HgAu2SiSSe3 in Cm was studied in PBEsol, where its volume equals 23.5 Å³/atom.
Ta2CN in P-3m1 was studied in r²SCAN, where its average DOS within approximately ±0.2 eV of the Fermi level equals 0.434 states/eV per atom.